HfZrTi2O8 (Pm), +1% uniaxial strain along [001] by DFT (PBEsol) => energy relative to the unstrained structure 0.223 meV atom⁻¹, uniaxial stress (+ tensile, − compressive) 0.415 GPa
VO2 (Pnma), +3.6% shear strain between [100] and [001] by MACE-MPA-0 (machine-learned potential) (remark: doubtful: it relaxed to a cell whose proportions differ from the given one's by over 8%) => energy relative to the unstrained structure 1.429 meV atom⁻¹, shear stress 0.747 GPa
AlB5N6 (P3m1), -2% uniaxial strain along [1-100] by PET-OMat-S+D3(BJ) (machine-learned potential) => energy relative to the unstrained structure 5.909 meV atom⁻¹, uniaxial stress (+ tensile, − compressive) -14.42 GPa
Ga2AsSb (Pmm2), -2.4% biaxial strain in the (100) plane by MACE-MPA-0 (machine-learned potential) => energy relative to the unstrained structure 10.49 meV atom⁻¹, mean in-plane stress (negative in compression) -2.676 GPa
PbAlS2F (P4/mmm), +4.5% shear strain between [001] and [100] by PET-MAD-S 1.6 (machine-learned potential) => energy relative to the unstrained structure 6.442 meV atom⁻¹, shear stress 2.624 GPa
CoPt2Ni (Pmmm), +3% biaxial strain in the (100) plane by EAM (force field) => energy relative to the unstrained structure 20.36 meV atom⁻¹, mean in-plane stress (negative in compression) 8.566 GPa
ordered CdSe0.75S0.25 (P-43m), +1% biaxial strain in the (001) plane by Stillinger-Weber (force field) => energy relative to the unstrained structure 1.638 meV atom⁻¹, mean in-plane stress (negative in compression) 0.956 GPa
PtNiSi2 (Pmc21), -3% uniaxial strain along [001] by PET-OMAD-S (machine-learned potential) => energy relative to the unstrained structure 7.084 meV atom⁻¹, uniaxial stress (+ tensile, − compressive) -5.918 GPa
GeSi3 (P3m1), +3% biaxial strain in the (0001) plane by DFT (PBE) => energy relative to the unstrained structure 22.87 meV atom⁻¹, mean in-plane stress (negative in compression) 5.444 GPa
delta′-NbN (P63/mmc), -3% biaxial strain in the (11-20) plane, other dimensions held by PET-OMAD-S (machine-learned potential) => energy relative to the unstrained structure 43.80 meV atom⁻¹, mean in-plane stress (negative in compression) -24.08 GPa
B20 RuGe, -1% biaxial strain in the (111) plane by DFT (PBEsol) => energy relative to the unstrained structure 3.666 meV atom⁻¹, mean in-plane stress (negative in compression) -4.135 GPa
beta-Sn (I41/amd), +0.5% biaxial strain in the (110) plane by PET-OMat-S (machine-learned potential) => energy relative to the unstrained structure 0.373 meV atom⁻¹, mean in-plane stress (negative in compression) 0.383 GPa